Calculated properties

* BaIr<sub>2</sub>Se<sub>4</sub> [No. 11]: DFT-HSE06 calculated band gap 1.9 eV
* K<sub>2</sub>MgSi<sub>2</sub>O<sub>6</sub> [No. 121]: DFT-r2SCAN calculated band gap 4.0 eV
* LiSrSb [No. 62]: an optimally tuned hybrid with spin-orbit coupling calculated band gap 1.2 eV
* (PI<sub>3</sub>)(P<sub>3</sub>I<sub>5</sub>)(NH<sub>3</sub>)<sub>2</sub> [No. 1]: DFT-HSE06 calculated band gap 2.0 eV
* RbBiTh<sub>2</sub>S<sub>6</sub> [No. 12]: HSE06+D3 calculated band gap 2.9 eV
* YbYAlO4 [I4mm]: TASK calculated band gap 0.0 eV
* Sr<sub>4</sub>MnO<sub>5</sub> [No. 160]: r²SCAN+U calculated band gap 0.1 eV
* Cd<sub>2</sub>SnS<sub>4</sub> [No. 74]: an optimally tuned hybrid with spin-orbit coupling calculated band gap 1.4 eV
* Bi<sub>11</sub>Sb [No. 6]: DFT-HSE06 calculated band gap 0.0 eV
* ScCCl [No. 12]: r²SCAN+rVV10 calculated band gap 0.0 eV
* PbSnF4 [P4/mmm]: DFT-HSE06 calculated band gap 4.4 eV [expt.: PbSnF4 (fluorite, Fm-3m): band gap = 3.5 eV (quenched to room temperature)]
* ordered Mg<sub>2</sub>Cd<sub>0.5</sub>Zn<sub>0.5</sub>N<sub>2</sub> [No. 65]: DFT-HSE06 calculated band gap 2.4 eV
* Na<sub>2</sub>CaHfH<sub>8</sub> [No. 82]: DFT-r2SCAN calculated band gap 2.8 eV
* KMo<sub>2</sub>F<sub>7</sub> [No. 225]: DFT-HSE06 calculated band gap 3.1 eV
* Y<sub>2</sub>ZrO<sub>5</sub> [No. 15]: DFT-HSE06 calculated band gap 4.9 eV
* Sr<sub>2</sub>CaMgSi<sub>2</sub> [No. 11]: DFT-r2SCAN calculated band gap 0.2 eV
* Be<sub>2</sub>(BO<sub>3</sub>)(HF<sub>2</sub>) [No. 5]: an optimally tuned hybrid calculated band gap 11.1 eV
* NbS<sub>4</sub> [No. 2], no spin: HSEsol calculated band gap 1.5 eV
* Ca(OH)Cl [P63mc]: optB86b-vdW calculated band gap 5.4 eV
* silver gallate [No. 122]: DFT-HSE06 calculated band gap 1.6 eV [expt.: AgGaO2 (β, cristobalite type): band gap = 2.18 eV]
* CsCoFeO<sub>4</sub> [No. 5]: r²SCAN+U calculated band gap 1.7 eV
* Cs<sub>2</sub>TlBiF<sub>6</sub> [No. 225]: an optimally tuned hybrid with spin-orbit coupling calculated band gap 4.9 eV
* Fe<sub>2</sub>TaTe<sub>4</sub> [No. 111]: DFT-r2SCAN calculated band gap 0.0 eV
* Y<sub>4</sub>Cu<sub>5</sub>Ge<sub>3</sub> [No. 187]: DFT-r2SCAN calculated band gap 0.0 eV